At the LAK level, Sn₂ZrS₄Se₂ [Cm] (ε_[010] = +1.6%, uniaxial) shows a conduction-band effective mass of 0.79 m_e.
According to r²SCAN+rVV10, GaYI₂Cl₂ [P1̄] (-1% (001) biaxial strain) (remark: doubtful) has a conduction-band effective mass of 1.41 m_e.
At the DFT-r2SCAN level, Cu2GeO3 [Cc] (remark: doubtful: the gap is so narrow that the bands may be inverted) shows a conduction-band effective mass of 0.73 m_e.
According to DFT-r2SCAN, AuCsSe₂ [P4/mbm] (at 1 gigapascals) has a conduction-band effective mass of 0.54 m_e.
According to DFT-PBEsol, BaTl2Se2O8 [R-3m] has a conduction-band effective mass of 0.56 m_e.
At the r²SCAN+D3(BJ) level, Zn₂Sn₃MgO₆ [Cmm2] shows a conduction-band effective mass of 0.60 m_e.
At the MGGAC level, TaBiSr₂O₆ [Fm3̄m] shows a conduction-band effective mass of 0.70 m_e.
According to DFT (LDA), Hg3Cd5S7Se [P3m1] (on the lattice of Hg3Zn5S7Se) has a conduction-band effective mass of 0.07 m_e.
At the DFT-r2SCAN level, Ga7AlP4As4 [R3m] shows a conduction-band effective mass of 0.15 m_e.
At the DFT-r2SCAN level, Zn₃HgCdSe₅ [Imm2] (+3% (001) biaxial strain) shows a conduction-band effective mass of 0.09 m_e.
At the DFT-r2SCAN level, AuAlS2 [I-42d] shows a conduction-band effective mass of 0.20 m_e.
According to DFT-PBEsol, Cd₈Mg₂S₆TeSe₃ [Pm] (at 2 gigapascals) has a conduction-band effective mass of 0.12 m_e.
According to optB88-vdW, HIrS₂ [Pmn2₁] (remark: doubtful) has a conduction-band effective mass of 0.27 m_e.
At the DFT-r2SCAN level, CdZnMg₂O₄ [P1] (chemically ordered, P1) shows a conduction-band effective mass of 0.27 m_e.
According to DFT-r2SCAN, CrMgRbI₆ [P312] (remark: doubtful: two programs disagree under PBEsol) has a conduction-band effective mass of 3.78 m_e.
At the DFT-r2SCAN level, MgLiBN₂ [I4̄m2] shows a conduction-band effective mass of 0.48 m_e.
At the TM level, scheelite ZrGeO₄ (-1.5% (001) biaxial strain) shows a conduction-band effective mass of 1.05 m_e.
According to DFT-PBEsol, TaLa₃Se₇ [Cmcm] has a conduction-band effective mass of 0.24 m_e.
At the mTASK level, Be2Zn3S5 [R3m] (on the lattice of Be2Zn3Se5) shows a conduction-band effective mass of 0.32 m_e.
According to EV93, CdAu₂SiSeTe₃ [P1] has a conduction-band effective mass of 0.35 m_e.
At the r²SCAN+D3(BJ) level, CFN [Imm2] (at 1 gigapascals) shows a conduction-band effective mass of 0.77 m_e.
According to HLE17, Ti2RuNiBi2 [I-42d] (remark: doubtful: the gap is so narrow that the bands may be inverted) has a conduction-band effective mass of 0.87 m_e.
In the lab, unstrained CdSe (P63mc) shows an electron mass of 0.13 m_e (mean value). At the PBEsol+D3 level, CdSe [R3̄m] (at the lattice parameters of CdTe) shows a conduction-band effective mass of 0.07 m_e.
At the HLE17 level, In₄S₂Se₃Te [Pm] shows a conduction-band effective mass of 0.38 m_e.
According to DFT-PBEsol, ScGeNO₂ [Imma] (at the lattice parameters of ScTiNO₂) has a conduction-band effective mass of 1.01 m_e.
At the vdW-DF-cx level, Al₃In₂Sc₂N₇ [Cm] shows a conduction-band effective mass of 0.85 m_e.
According to DFT-r2SCAN, PbSrSTe [R3m] has a conduction-band effective mass of 0.24 m_e.
At the rVV10 level, C₄F₆ [R3̄m] (remark: doubtful) shows a conduction-band effective mass of 6.83 m_e.
According to HSE06+D3, C₁₄H₁₂Cl₆Si₂ [P1̄] ((001) biaxial strain, ε∥ = +1.5%, ε⊥ = 0) (remark: doubtful) has a conduction-band effective mass of 2.58 m_e.
At the DFT-r2SCAN level, monoclinic TaBiBa₂O₆ (-3% (010) biaxial strain) (remark: doubtful) shows a conduction-band effective mass of 0.54 m_e.
According to rVV10, C₄H₁₀Cl₂N₁₀Zn [C2/c] (at 12 gigapascals) (remark: doubtful) has a conduction-band effective mass of 4.26 m_e.
At the PBEsol+D3(BJ) level, LuI₃ [P6₃/m] (shear strain of +1.8% between the [0001] and [112̄0] directions) (remark: doubtful: the differences between the cells may be largely numerical noise or rounding) shows a conduction-band effective mass of 0.71 m_e.